formula, space group, case, theory, "migration barrier for Li by vacancies, by a learned potential [eV]", "migration barrier for Li by vacancies in all three directions, by a learned potential [eV]"
LiBO2 (lithium metaborate), I-42d, "ion: Li, by: vacancy", the learned potential PET-MAD (on structures that it relaxed and DFT didn't), 0.19, 0.19
LiRhSiO4, Imma, "ion: Li, by: vacancy", the learned potential PET-MAD (on structures that it relaxed and DFT didn't), 0.17, 0.52